Calculated properties

1. free-standing (010) slab of polar orthorhombic (Pca21) Hf0.5Zr0.5O2 with 6 cation layers, [001] polar axis, layer-by-layer Hf/Zr ordering, biaxial strain ε = +1.5%, adsorbate-free: one-shot HSE06 on r2SCAN+rVV10 orbitals and geometries (remark: not checked against measurements; it may have no barrier to the lower form; only metastable; the k-mesh can miss a band edge) ionisation energy I (mean of top and bottom faces) 8.14 eV, electron affinity averaged over both surfaces 2.90 eV, theoretical band-gap energy (counting any surface states) 5.25 eV
2. the reaction Ni(CH2CHCH2)(Cp)* + H* → Ni(CH2CHCH2)* + CpH* on Ni/Si-terminated NiSi(111): r2SCAN+rVV10//rev-vdW-DF2 (remark: this method puts whole depositions too far uphill) reaction energy for separately adsorbed reactants and products -2.12 eV
3. Sn-doped polar orthorhombic HfO2 (Pca2₁) with Sn on 6.25% of cation sites, fully relaxed, one Hf30Sn2O64 SQS, uniform switching through the tetragonal P4_2/nmc structure: r2SCAN+rVV10 (remark: this method missed its lab check; real films switch at far lower fields) forward intrinsic coercive field (maximum-slope estimate from the switching path) 16.3 MV/cm, intrinsic coercive field from max. dE/dP along the path, backward switching 22.6 MV/cm
4. free pair of neutral krypton and rubidium atoms, lowest electronic state found, unrestricted calculation: scalar-relativistic CCSD(T) (remark: unlike r2SCAN's) excess of α over β electrons at an interatomic distance of 1.2 Å 1, excess of α over β electrons at an interatomic distance of 1.3 Å 1
5. amorphous In-Ga-Zn oxide (In:Ga:Zn = 1:3:6), O atom (bonded to 1 In, 1 Ga and 2 Zn; to 1 In, 1 Ga and 1 Zn without the defect; 2.71 Å from the defect) at an O vacancy holding one H (charge -1; as H on metal; the missing O was bonded to 1 In, 1 Ga and 2 Zn; nearest metals Ga at 1.9 Å, Zn at 2.0 Å, Zn at 2.3 Å, In at 2.9 Å and Zn at 3.5 Å): HSE06 on r2SCAN geometries (remark: such values missed their lab check; a learned potential made the glass; it may ionize in a larger cell; metals trap two of the electrons, and in HSE06 such forms are almost never as stable as charge +1) ¹⁷O quadrupolar coupling constant C_Q 4.53 MHz
6. product complex for the gas-phase abstraction reaction WBr5 + SiH3 → WBr4 + SiH3Br, S = 1: PBE0-D3(BJ)//ωB97X-D3(BJ) (remark: not checked against measurements; strong spin-orbit coupling is left out) H_rel (298 K, separated reactants as zero) -218.4 kJ/mol
7. the reaction Ir(C2H4)2(Cp)* → Ir(C2H4)2* + (Cp)* on Ir(111): r2SCAN+rVV10//rev-vdW-DF2 (remark: the same calculation in rev-vdW-DF2 missed its lab check; the path may rise further; only an estimate, as no saddle converged) activation barrier relative to the adsorbed reactant 0.61 eV, E_TS − E(gas-phase reactant) -0.79 eV
8. cubic boron arsenide, Zn at an interstitial site (Zn(i)), 1E20 defects/cc, defect charge +2, free-carrier scattering off: r2SCAN + T-matrix and Boltzmann transport (remark: this method missed its lab check on dopants that give free carriers) lattice contribution to the thermal conductivity at 200 K 185 W/(m K), lattice contribution to the thermal conductivity at 400 K 108 W/(m K), lattice contribution to the thermal conductivity at 600 K 84.7 W/(m K)
9. Si(100)-(2×1), with one H on each dimer atom, etch step (*Ge)2(*SiH)SiF + HF(g) → (*Ge)(*SiH)SiF2 + *GeH (HF breaking the Si-Ge back bond; Ge in place of two of the site's Si neighbours), 1.18 nm² cell: transition-state theory on ωB97M-V//r2SCAN+rVV10 (remark: r2SCAN+rVV10 missed its lab check on barriers) log10 of the pseudo-first-order rate constant in s⁻¹ per free site, from the gas at 1 Torr and 25 °C -18.1, log10 of the pseudo-first-order rate constant in s⁻¹ per free site, from the gas at 1 Torr and 250 °C -9.1, log10 of the pseudo-first-order rate constant in s⁻¹ per free site, from the gas at 1 Torr and 600 °C -4.2, log10 of the rate coefficient in s⁻¹ for crossing the activation barrier from the adsorbed state, 25 °C -14.1, log10 of the rate coefficient in s⁻¹ for crossing the activation barrier from the adsorbed state, 250 °C -2.8, log10 of the rate coefficient in s⁻¹ for crossing the activation barrier from the adsorbed state, 600 °C 3.2
10. free-standing (011) slab of polar orthorhombic (Pca21) HfO2 with 6 cation layers, polar axis [001], no adsorbates: LDA on r2SCAN+rVV10 geometries (remark: not checked against measurements; includes the effect of the field from its faces' net charge; it may have no barrier to the lower form; only metastable) surface excess energy per unit area relative to the parent crystal, averaged over both sides 2.090 J/m², energy difference E − E_m (m: bulk monoclinic P21/c phase) 856.2 meV per cation
11. amorphous In-Zn mixed oxide with a molar In-to-Zn ratio of 1:2, interstitial H (charge 0; as H on metal; nearest metals Zn at 1.8 Å, Zn at 1.8 Å, In at 3.0 Å, In at 3.1 Å and Zn at 3.2 Å): DFT (r2SCAN) (remark: not checked against measurements; a learned potential made the glass; the structure isn't a minimum in HSE06; this form is never the stable one in HSE06) standard deviation of the full EPR spectrum due to In, Ga and H hyperfine splittings 12.8 mT, rms EPR linewidth ΔB_rms (whole pattern, In, Ga and H hyperfine structure, top-contributing nucleus left out) 4.7 mT, spin participation ratio (as a fraction of a cell of about 160 atoms) 0.071
12. gas-phase ligand-exchange pathway from Ni(tmeda)Cl2 + SiH2Cl2 to NiH(tmeda)Cl + SiHCl3, tmeda: tetramethylethylenediamine: transition-state theory with Eckart tunneling on ωB97M-V//ωB97X-D3(BJ) (remark: not checked against measurements) high-pressure-limit log₁₀(reaction efficiency per collision) at 100 °C -12.1, high-pressure-limit log₁₀(reaction efficiency per collision) at 200 °C -10.9, high-pressure-limit log₁₀(reaction efficiency per collision) at 300 °C -10.2, high-pressure-limit log₁₀(reaction efficiency per collision) at 400 °C -9.7
13. SiClI adsorbed on Si/Ti-terminated C54-TiSi2(131) (axes a < b < c): optB88-vdW//rev-vdW-DF2 (remark: the same calculation in rev-vdW-DF2 missed its lab check) energy of formation from HCl(g), SiH4(g), HI(g) and H2(g) -3.84 eV
14. substitutional Y on the Hf site with a paired O vacancy at the 180° domain boundary on the (100) plane in polar Pca2₁ Hf0.5Zr0.5O2, polar layers in register with no change of tetragonal pattern, alternating cation planes normal to c, complex with q = +1 at (0, 0, 0) and (0.25, -0.25, -0.25) referred to the non-polar parent cell, O site in 3-fold coordination, domain boundary area of 51 Å² per complex: PBEsol on r2SCAN+rVV10 geometries (remark: not checked against measurements; uncorrected for its images' field, which can attract the wall) absolute energy difference between the two domains 0.205 eV
15. supported Ru_4 cluster on bare AlN(10-10), lowest-energy geometry found, no chemical reaction with the support: r2SCAN+rVV10 (remark: this method missed its lab check; a larger cell may hold a lower, longer shape) island binding energy per atom with respect to well-separated adatoms (> 0 if bound) 1.34 eV, reaction energy for cluster(N) → cluster(N−1) + isolated adatom, all adsorbed 2.02 eV, energy per atom relative to the bulk metal 2.30 eV, average binding energy per atom of the supported cluster, free-atom reference (positive = bound) 4.37 eV, splitting energy into 2-atom + 2-atom adsorbed clusters 1.40 eV
16. substitutional Ru at the Al site 4.9 Å below the Al/Sc-terminated Al3Sc(111) surface: rev-vdW-DF2 (remark: this method missed its lab check on pure metals) formation energy of substitutional Ru on the Al site (referenced to the elemental solids) -0.08 eV